| crystal | symmetry | system | method | remark | result |
|---|---|---|---|---|---|
| Hf$_{3}$CN$_{2}$ | I4/mmm | lattice fixed to that of Ti$_{3}$CN$_{2}$ | MS0 | - | density of states within about 0.2 eV of the Fermi level 0.193 states/eV per atom |
| Ca$_{2}$AuAs | Fm$\bar{3}$m | - | B3LYP | - | calculated band gap 1.0 eV |
| CsClF$_{6}$ | R$\bar{3}$ | +1.6% (0001) biaxial strain, out-of-plane dimension fixed | PBEsol | without LO-TO splitting | top optical phonon 589 cm-1 |
| Pb$_{2}$P$_{2}$Te$_{5}$ | P$\bar{3}$m1 | - | rVV10 | without LO-TO splitting | top optical phonon 227 cm-1 |
| InGaO$_{3}$ | R32 | - | PBEsol | - | energy of formation -1.7 eV/atom |
| In$_{3}$GaAsPSb$_{2}$ | Cm | - | r2SCAN+SOC | - | volume 29 Å³/atom |
| antifluorite Li2Te | Fm-3m | -1.5% biaxial strain in the (001) plane, other dimensions held | r2SCAN | - | calculated smallest direct gap 3.937 eV |
| HRhS2 | Pmn21 | +2% biaxial strain in the (010) plane | r2SCAN+D3(BJ) | - | energy relative to the unstrained cell 7.045 meV/atom; mean in-plane stress, positive in tension 3.540 GPa |